Computed values

crystal  space group  theory  V/N [Å^3/atom]
Zn2GaAl  C2/m  DFT (PBEsol)  15.4
Mn2PtNi3  P4/mmm  PET-OMat-S (machine-learned potential)  12.5